{"compound": "TiOF", "space_group": "P41212", "method": "hybrid DFT (HSE06)", "maximum magnitude of the atomic-sphere moment μ(Ti) [μ_B]": 0.67}
{"compound": "Mg30NiCoO32", "space_group": "P4/mmm", "method": "hybrid DFT (HSE06)", "maximum magnitude of the atomic-sphere moment μ(Co) [μ_B]": 2.62, "maximum magnitude of the atomic-sphere moment μ(Ni) [μ_B]": 1.71}
{"compound": "KCeCuCl6", "space_group": "C2/c", "method": "hybrid DFT (HSE06)", "maximum magnitude of the atomic-sphere moment μ(Ce) [μ_B]": 0.97, "maximum magnitude of the atomic-sphere moment μ(Cu) [μ_B]": 0.69}
{"compound": "Ra3MnNb2O9", "space_group": "P-3m1", "method": "hybrid DFT (HSE06)", "maximum magnitude of the atomic-sphere moment μ(Mn) [μ_B]": 4.30}
{"compound": "AgCuPO4", "space_group": "I-4", "method": "hybrid DFT (HSE06)", "maximum magnitude of the atomic-sphere moment μ(Cu) [μ_B]": 0.78}
{"compound": "K2CrO3", "space_group": "C2/c", "method": "hybrid DFT (HSE06)", "maximum magnitude of the atomic-sphere moment μ(Cr) [μ_B]": 1.59}
{"compound": "LiSr3MoO6", "space_group": "C2/c", "method": "hybrid DFT (HSE06)", "maximum magnitude of the atomic-sphere moment μ(Mo) [μ_B]": 0.50}
{"compound": "Li2GeVO5", "space_group": "P4/nmm", "method": "hybrid DFT (HSE06)", "maximum magnitude of the atomic-sphere moment μ(V) [μ_B]": 0.71}
{"compound": "BiFe2ScO6", "space_group": "R3", "method": "hybrid DFT (HSE06)", "maximum magnitude of the atomic-sphere moment μ(Fe) [μ_B]": 3.98}
{"compound": "NaAg2NiCl6", "space_group": "P1", "method": "hybrid DFT (HSE06)", "maximum magnitude of the atomic-sphere moment μ(Ni) [μ_B]": 1.70, "maximum magnitude of the atomic-sphere moment μ(Ag) [μ_B]": 0.36, "maximum magnitude of the atomic-sphere moment μ(Cl) [μ_B]": 0.17}
{"compound": "Na2CoV2O4F6·2H2O", "space_group": "P21/c", "method": "hybrid DFT (HSE06)", "maximum magnitude of the atomic-sphere moment μ(Co) [μ_B]": 2.62}
{"compound": "BiCrPaO5", "space_group": "C2/c", "method": "hybrid DFT (HSE06)", "maximum magnitude of the atomic-sphere moment μ(Cr) [μ_B]": 2.92}
{"compound": "LiMnBr4", "space_group": "P-1", "method": "hybrid DFT (HSE06)", "maximum magnitude of the atomic-sphere moment μ(Mn) [μ_B]": 3.97}
{"compound": "PtV2Te6", "space_group": "C2/m", "method": "hybrid DFT (HSE06)", "maximum magnitude of the atomic-sphere moment μ(V) [μ_B]": 1.46}
{"compound": "K2CaMnBr6", "space_group": "R-3", "method": "hybrid DFT (HSE06)", "maximum magnitude of the atomic-sphere moment μ(Mn) [μ_B]": 4.56}
{"compound": "BiCdIrO6", "space_group": "P-31c", "method": "hybrid DFT (HSE06)", "maximum magnitude of the atomic-sphere moment μ(Ir) [μ_B]": 0.97}
{"compound": "Cs3K3MnCl8", "space_group": "R-3m", "method": "hybrid DFT (HSE06)", "maximum magnitude of the atomic-sphere moment μ(Mn) [μ_B]": 4.55}
{"compound": "weberite-type Ba2U2O7", "method": "hybrid DFT (HSE06)", "maximum magnitude of the atomic-sphere moment μ(U) [μ_B]": 0.89}
{"compound": "RbYVCl6", "space_group": "P-31c", "method": "hybrid DFT (HSE06)", "maximum magnitude of the atomic-sphere moment μ(V) [μ_B]": 2.51}
{"compound": "YCoW2O8", "space_group": "P2", "method": "hybrid DFT (HSE06)", "maximum magnitude of the atomic-sphere moment μ(Co) [μ_B]": 2.58, "maximum magnitude of the atomic-sphere moment μ(W) [μ_B]": 0.36}
{"compound": "GdMo5O8", "space_group": "P21/c", "method": "hybrid DFT (HSE06)", "maximum magnitude of the atomic-sphere moment μ(Gd) [μ_B]": 6.88, "maximum magnitude of the atomic-sphere moment μ(Mo) [μ_B]": 1.25}
{"compound": "Li4TiMoO6", "space_group": "C2", "method": "hybrid DFT (HSE06)", "maximum magnitude of the atomic-sphere moment μ(Mo) [μ_B]": 1.03}
{"compound": "Sr4GaMoO8", "space_group": "Cmmm", "method": "hybrid DFT (HSE06)", "maximum magnitude of the atomic-sphere moment μ(Mo) [μ_B]": 0.50}
{"compound": "Ba2TiTaO6", "space_group": "Immm", "method": "hybrid DFT (HSE06)", "maximum magnitude of the atomic-sphere moment μ(Ti) [μ_B]": 0.68}
{"compound": "NaAg2GaF8", "space_group": "C2/m", "method": "hybrid DFT (HSE06)", "maximum magnitude of the atomic-sphere moment μ(Ag) [μ_B]": 0.61, "maximum magnitude of the atomic-sphere moment μ(F) [μ_B]": 0.14}
{"compound": "Zn2V3O8", "space_group": "P63mc", "method": "hybrid DFT (HSE06)", "maximum magnitude of the atomic-sphere moment μ(V) [μ_B]": 0.80}
{"compound": "Cs2GaTiI6", "space_group": "Immm", "method": "hybrid DFT (HSE06)", "maximum magnitude of the atomic-sphere moment μ(Ti) [μ_B]": 0.94}
{"compound": "Ba3Ni2O6", "space_group": "I4/mmm", "method": "hybrid DFT (HSE06)", "maximum magnitude of the atomic-sphere moment μ(Ni) [μ_B]": 1.22, "maximum magnitude of the atomic-sphere moment μ(O) [μ_B]": 0.17}
{"compound": "PbMoF5", "space_group": "C2/c", "method": "hybrid DFT (HSE06)", "maximum magnitude of the atomic-sphere moment μ(Mo) [μ_B]": 1.71}
{"compound": "Sc12Ir3Br16", "space_group": "P-1", "method": "hybrid DFT (HSE06)", "maximum magnitude of the atomic-sphere moment μ(Sc) [μ_B]": 0.15}
{"compound": "ThPa4O10", "space_group": "R-3m", "method": "hybrid DFT (HSE06)", "maximum magnitude of the atomic-sphere moment μ(Pa) [μ_B]": 0.79}
{"compound": "AgSiTeO6", "space_group": "C2/c", "method": "hybrid DFT (HSE06)", "maximum magnitude of the atomic-sphere moment μ(Ag) [μ_B]": 0.57}